Li2InGaSe4 (I-4), +3% uniaxial strain along [001] / r2SCAN / volume 24.9 A^3/atom
CaAg2SiTe4 (No. 121) / PBEsol / volume 31.8 A^3/atom
Nb2VAu (No. 40) / r2SCAN / volume 16.8 A^3/atom
SrCa2Si (P4/mmm) / PET-OMat-S (machine-learned potential) / volume 34.6 A^3/atom
RhPt3 (No. 123) / PET-OMAD-S (machine-learned potential) / volume 14.6 A^3/atom
TaNbCo6 (Fm-3m), +3% biaxial strain in the (110) plane / vdW-DF3-opt2 / volume 12.2 A^3/atom
Nb2Pt (No. 140), ε_biax = +0.8% in the (001) plane / PET-MAD-S 1.6 (machine-learned potential) / volume 17.9 A^3/atom
Ag2CdGeSe3Te (Cm), +1.6% biaxial strain in the (010) plane / LDA / volume 26.5 A^3/atom